Compound	Symmetry	Functional	Lowest Γ-point optical vibrational wavenumber [1/cm]	Maximum phonon frequency ω_max at Γ (with NAC) [1/cm]
Br6LaNa3	R3, No. 146	r²SCAN+rVV10	46	211
H2O5Si2Zr	C2, No. 5	r²SCAN+D4	60	2249